Within EAM (force field), Ta$_{4}$WMo$_{5}$ (P4/mmm, no. 123) is found to have a mean atomic volume of 16.5 Å³ per atom.
Within HSE06 hybrid DFT, the (11$\bar{2}$0) facet of BaMgAgGa (R3m, no. 160) (slab thickness = 4.7 Å) is found to have a vacuum work function of 3.00 eV.